Calculated properties

clean Ru(0001), reaction Si(OH)(OtBu)3 → Si(OH)(OtBu)2* + OtBu* (Si(OH)(OtBu)3 = tris(tert-butoxy)(hydroxy)silane), 1.01 nm² slab cell, gas phase at 10 Pa
functional: transition-state theory on optB88-vdW//r2SCAN+rVV10
remark: r2SCAN+rVV10 missed its lab check on sticking probabilities; crowded by its periodic images; the product can fall back, so it assumes a further step that takes 1 s
log10 of the net rate per site in s⁻¹, ignoring competing reactions (150 °C): 3.3
log10 of the net rate per site in s⁻¹, ignoring competing reactions (250 °C): 3.5
log10 of the net rate per site in s⁻¹, ignoring competing reactions (350 °C): 2.0
log10 of the net rate per site in s⁻¹, ignoring competing reactions (450 °C): -0.4

β-Si$_{3}$N$_{4}$(0001) with surface group densities of 6.0 nm⁻² (OH) and 6.0 nm⁻² (NH), reaction O-H* + Ru(acac)2(CO)2 → O-Ru(acac)(CO)2* + Hacac (Ru(acac)2(CO)2 = bis(acetylacetonato)dicarbonylruthenium), 1.50 nm² slab cell, gas phase at 10 Pa
functional: transition-state theory on ωB97M-V//r2SCAN+rVV10
remark: r2SCAN+rVV10 missed its lab check on sticking probabilities; the saddle may be that of another motion; the slab has a lower form
log10 of the net rate per site in s⁻¹, ignoring competing reactions (150 °C): -6.6
log10 of the net rate per site in s⁻¹, ignoring competing reactions (250 °C): -5.0
log10 of the net rate per site in s⁻¹, ignoring competing reactions (350 °C): -4.4
log10 of the net rate per site in s⁻¹, ignoring competing reactions (450 °C): -4.0

Si(100)-p(2×2) (bare surface, buckled dimers), reaction Si2H6 → SiH3* + SiH3*, 1.18 nm² slab cell, gas phase at 10 Pa
functional: transition-state theory on rev-vdW-DF2//r2SCAN+rVV10
remark: this method missed its lab check on sticking probabilities; a lower path may exist; an approximate top, which may be no true saddle
log10 of the net rate per site in s⁻¹, ignoring competing reactions (150 °C): -0.2
log10 of the net rate per site in s⁻¹, ignoring competing reactions (250 °C): 0.1
log10 of the net rate per site in s⁻¹, ignoring competing reactions (350 °C): 0.3
log10 of the net rate per site in s⁻¹, ignoring competing reactions (450 °C): 0.4

amorphous TiO2 with 4.1 OH per nm², reaction BuPO3H2* → BuPO3H2 at a full inhibitor layer of butylphosphonic acid (bound by BuPO3H2 + OH* → PC4H10O3* + H2O; 3.4 per nm²), 1.46 nm² cell
functional: transition-state theory on r2SCAN+rVV10
remark: this method missed its lab check on layers' densities and losses; from a constrained structure, not a true saddle; one patch of a glass that a learned potential made; the loss may only thin the layer; with estimated vibrations
log10 of the net rate per site in s⁻¹, ignoring competing reactions (150 °C): -11.5
log10 of the net rate per site in s⁻¹, ignoring competing reactions (250 °C): -5.2
log10 of the net rate per site in s⁻¹, ignoring competing reactions (350 °C): -1.0
log10 of the net rate per site in s⁻¹, ignoring competing reactions (450 °C): 2.0

bare Mo(110), reaction Mo(cht)(CO)3 → Mo(cht)(CO)2* + CO* (Mo(cht)(CO)3 = tricarbonyl(cycloheptatriene)molybdenum) at a full inhibitor layer of (dimethylamino)trimethylsilane (bound by SiMe3(NMe2) → SiC5H14N* + ½ H2; 2.0 per nm²), less one molecule per cell,, 1.54 nm² cell, gas at 10 Pa
functional: transition-state theory on rev-vdW-DF2//r2SCAN+rVV10
remark: not checked against measurements; from a constrained structure, not a true saddle; the product can fall back, so it assumes a further step that takes 1 s; with estimated vibrations
log10 of the net rate per site in s⁻¹, ignoring competing reactions (150 °C): 1.4
log10 of the net rate per site in s⁻¹, ignoring competing reactions (250 °C): 1.2
log10 of the net rate per site in s⁻¹, ignoring competing reactions (350 °C): 1.1

non-crystalline HfO$_{2}$ with 6.7 surface OH groups per square nanometer, reaction [C4H9O3P]H* + Hf(NEtMe)4 → [C4H9O3P]Hf(NEtMe)3* + HNEtMe (Hf(NEtMe)4 = tetrakis(ethylmethylamido)hafnium) at a full inhibitor layer of butylphosphonic acid (bound by BuPO3H2 + OH* → PC4H10O3* + H2O; 3.3 per nm²), less one molecule per cell,, 1.19 nm² slab cell, gas phase at 10 Pa
functional: transition-state theory on r2SCAN+rVV10
remark: not checked against measurements; an unconfirmed saddle; one patch of a glass that a learned potential made; other bonds change too; the separated products may be too high; with estimated vibrations
log10 of the net rate per site in s⁻¹, ignoring competing reactions (150 °C): 2.4
log10 of the net rate per site in s⁻¹, ignoring competing reactions (250 °C): 0.9
log10 of the net rate per site in s⁻¹, ignoring competing reactions (350 °C): -0.1

non-crystalline SiO$_{2}$ with 4.1 surface OH groups per square nanometer, reaction O-H* + Mo(cht)(CO)3 → O-Mo(CO)3(cht·H)* (Mo(cht)(CO)3 = tricarbonyl(cycloheptatriene)molybdenum) at a full inhibitor layer of bis(dimethylamino)dimethylsilane (bound by SiMe2(NMe2)2 + H* → SiC4H12N* + C2H7N; 2.1 per nm²), 1.45 nm² slab cell, gas phase at 10 Pa
functional: transition-state theory on r2SCAN+rVV10
remark: not checked against measurements; one patch of a glass that a learned potential made; the product can fall back, so it assumes a further step that takes 1 s; the slab has a lower form; with estimated vibrations
log10 of the net rate per site in s⁻¹, ignoring competing reactions (150 °C): -18.2
log10 of the net rate per site in s⁻¹, ignoring competing reactions (250 °C): -17.4
log10 of the net rate per site in s⁻¹, ignoring competing reactions (350 °C): -16.9

clean W(110), reaction Hf(OtBu)4 → C16H35HfO4* + H* (by C-H scission; Hf(OtBu)4 = tetrakis(tert-butoxo)hafnium) at a full inhibitor layer of butanal (bound by butanal → C4H7O* + ½ H2; 4.0 per nm²), less one molecule per cell,, 1.48 nm² slab cell, gas phase at 10 Pa
functional: transition-state theory on r2SCAN+rVV10
remark: not checked against measurements; assumes that the H is carried off; with estimated vibrations
log10 of the net rate per site in s⁻¹, ignoring competing reactions (150 °C): -3.2
log10 of the net rate per site in s⁻¹, ignoring competing reactions (250 °C): -4.0
log10 of the net rate per site in s⁻¹, ignoring competing reactions (350 °C): -4.5

amorphous Al2O3 with 7.2 OH per nm², reaction O-H* + MoO2Br2 → O-MoOBr2(OH)*, 1.11 nm² cell, gas at 10 Pa
functional: transition-state theory on ωB97M-V//r2SCAN+rVV10
remark: r2SCAN+rVV10 missed its lab check on sticking probabilities; includes a surface proton's move; one patch of a glass that a learned potential made; the product can fall back, so it assumes a further step that takes 1 s; the slab has a lower form; with estimated vibrations
log10 of the net rate per site in s⁻¹, ignoring competing reactions (150 °C): -8.0
log10 of the net rate per site in s⁻¹, ignoring competing reactions (250 °C): -6.4
log10 of the net rate per site in s⁻¹, ignoring competing reactions (350 °C): -6.2
log10 of the net rate per site in s⁻¹, ignoring competing reactions (450 °C): -7.3

clean (100)-oriented TiN surface, reaction EtOH → C2H5O* + H* (by C-H scission, with the H going to the surface's N; EtOH = ethanol), 1.16 nm² slab cell, gas phase at 10 Pa
functional: transition-state theory on r2SCAN+rVV10
remark: this method missed its lab check on sticking probabilities; the product can fall back, so it assumes a further step that takes 1 s; with estimated vibrations
log10 of the net rate per site in s⁻¹, ignoring competing reactions (150 °C): -14.4
log10 of the net rate per site in s⁻¹, ignoring competing reactions (250 °C): -14.1
log10 of the net rate per site in s⁻¹, ignoring competing reactions (350 °C): -13.8
log10 of the net rate per site in s⁻¹, ignoring competing reactions (450 °C): -13.6

Cu$_{2}$O(100) with 5.6×10¹⁴ cm⁻² bridging OH (copper native oxide model), reaction Ru(tmm)(CO)3 → Ru(tmm)(CO)2* + CO (Ru(tmm)(CO)3 = tricarbonyl(trimethylenemethane)ruthenium) at a full inhibitor layer of aniline (bound by aniline + OH* → C6H6N* + H2O; 4.2 per nm²), 1.43 nm² slab cell, gas phase at 10 Pa
functional: transition-state theory on rev-vdW-DF2//r2SCAN+rVV10
remark: not checked against measurements; from a constrained structure, not a true saddle; the final products' energy is unknown; with estimated vibrations
log10 of the net rate per site in s⁻¹, ignoring competing reactions (150 °C): -48.8
log10 of the net rate per site in s⁻¹, ignoring competing reactions (250 °C): -39.7
log10 of the net rate per site in s⁻¹, ignoring competing reactions (350 °C): -33.5

clean Cu(111), reaction HfCl4 → HfCl3* + Cl* at a full inhibitor layer of hexanethiol (bound by HexSH → C6H13S* + ½ H2; 6.1 per nm²), 1.48 nm² slab cell, gas phase at 10 Pa
functional: transition-state theory on r2SCAN+rVV10
remark: not checked against measurements; a product has no bond to the surface, and might desorb; an inhibitor lifts off the surface, over an unknown barrier; from a constrained structure, not a true saddle; includes a rearrangement of the surface; the inhibitors move aside, over an unknown barrier; the product can fall back, so it assumes a further step that takes 1 s; the top may be a constrained point on the way into the layer; with estimated vibrations
log10 of the net rate per site in s⁻¹, ignoring competing reactions (150 °C): -21.2
log10 of the net rate per site in s⁻¹, ignoring competing reactions (250 °C): -19.5
log10 of the net rate per site in s⁻¹, ignoring competing reactions (350 °C): -18.3

wurtzite CoO(0001) with 5.7 bridging OH per nm² (a model of cobalt's native oxide), reaction C5H7O2* + H2O → Hacac + OH* at a full inhibitor layer of acetylacetone (enol) (bound by Hacac + OH* → C5H7O2* + H2O; 2.8 per nm²), 1.40 nm² cell, gas at 10 Pa
functional: transition-state theory on rev-vdW-DF2//r2SCAN+rVV10
remark: r2SCAN+rVV10 missed its lab check on layers' densities and losses; a higher saddle may lie on the way; a lower path may exist; includes a rearrangement of the surface; the saddle may be that of another motion; this method nearly closes the oxide's gap
log10 of the net rate per site in s⁻¹, ignoring competing reactions (150 °C): -5.9
log10 of the net rate per site in s⁻¹, ignoring competing reactions (250 °C): -4.5
log10 of the net rate per site in s⁻¹, ignoring competing reactions (350 °C): -3.6
log10 of the net rate per site in s⁻¹, ignoring competing reactions (450 °C): -2.9

model native oxide of W: a-WO$_{3}$, 4.1 OH nm⁻², reaction Hf(OtBu)4 → Hf(OtBu)3* + OtBu* (Hf(OtBu)4 = tetrakis(tert-butoxo)hafnium), 1.46 nm² slab cell, gas phase at 10 Pa
functional: transition-state theory on HSE06-D3(BJ)//r2SCAN+rVV10
remark: r2SCAN+rVV10 missed its lab check on sticking probabilities; a higher saddle may lie on the way; one patch of a glass that a learned potential made; the product can fall back, so it assumes a further step that takes 1 s; with estimated vibrations
log10 of the net rate per site in s⁻¹, ignoring competing reactions (150 °C): 0.3
log10 of the net rate per site in s⁻¹, ignoring competing reactions (250 °C): -3.3
log10 of the net rate per site in s⁻¹, ignoring competing reactions (350 °C): -5.8
log10 of the net rate per site in s⁻¹, ignoring competing reactions (450 °C): -7.5

bare (001) face of TiSi$_{2}$ in the C54 structure (Strukturbericht notation), reaction Hf(NMe2)4 → Hf(NMe2)3* + NMe2* (Hf(NMe2)4 = tetrakis(dimethylamido)hafnium) at a full inhibitor layer of aniline (bound by aniline → C6H6N* + H*; 4.5 per nm²), less one molecule per cell,, 1.57 nm² slab cell, gas phase at 10 Pa
functional: transition-state theory on r2SCAN+rVV10
remark: not checked against measurements; other bonds change too; the product can fall back, so it assumes a further step that takes 1 s; the slab has a lower form; with estimated vibrations
log10 of the net rate per site in s⁻¹, ignoring competing reactions (150 °C): -17.3
log10 of the net rate per site in s⁻¹, ignoring competing reactions (250 °C): -17.6
log10 of the net rate per site in s⁻¹, ignoring competing reactions (350 °C): -17.8